First-principles data

According to the bands' velocities (r²SCAN, with PBEsol's spin-orbit correction), tetragonal HfNi4P2 (space group P4_2/mnm, No. 136) has a plasma energy in r2SCAN, with any correction for spin-orbit coupling of 3.33 eV.

According to the bands' velocities (r²SCAN, with PBEsol's spin-orbit correction), Y3Te4 (space group Pbam) has a plasma energy in r2SCAN, with any correction for spin-orbit coupling of 2.14 eV.

According to the bands' velocities (r²SCAN, with PBEsol's spin-orbit correction), FeB-type HfSi (space group Pnma) has a plasma energy in r2SCAN, with any correction for spin-orbit coupling of 2.40 eV.

At the the bands' velocities (r²SCAN, with PBEsol's spin-orbit correction) level, orthorhombic YSn2 (space group Cmcm, No. 63) (spin-orbit: if heavy) shows a plasma energy in r2SCAN, with any correction for spin-orbit coupling of 4.90 eV.

According to the bands' velocities (r²SCAN, with PBEsol's spin-orbit correction), trigonal Hf3C2N (space group P-3m1, No. 164) has a plasma energy in r2SCAN, with any correction for spin-orbit coupling of 5.45 eV.

According to the bands' velocities (r²SCAN, with PBEsol's spin-orbit correction), hexagonal Zr6PtBi2 (space group P-62m, No. 189) has a plasma energy in r2SCAN, with any correction for spin-orbit coupling of 3.13 eV.

At the the bands' velocities (r²SCAN, with PBEsol's spin-orbit correction) level, orthorhombic CaAu2 (space group Imma, No. 74) shows a plasma energy in r2SCAN, with any correction for spin-orbit coupling of 5.17 eV.

According to the bands' velocities (r²SCAN, with PBEsol's spin-orbit correction), Sc5Bi4Te (space group I4/m) has a plasma energy in r2SCAN, with any correction for spin-orbit coupling of 2.94 eV.